Cd incorporated on the Ga sublattice (Cd_Ga) in Ta10Ga6N in P-31m, trigonal (on 1 of 12 sublattice sites) was studied in HSE06, where its ΔE_sub equals 2.48 eV.

Within r²SCAN, a (10-11) slab of Sr6Rh2Ag in P-31m, trigonal (t_film = 9.5 Å) is found to have a surface energy of 0.48 J/m2.

A (101)-oriented slab of Ca3La4 (approximately 11 Å thick, {771} in cubic notation, with barium replacing the outermost calcium) was studied in BLYP, where its theoretical E_gap equals 0.00 eV.

Zr incorporated on the Sc sublattice (Zr_Sc) in Lu2ScAlO6 in C2/m, monoclinic (on 1 of 4 sublattice sites) was studied in SevenNet-l3i5 (machine-learned potential), where its ΔE_sub equals 1.41 eV.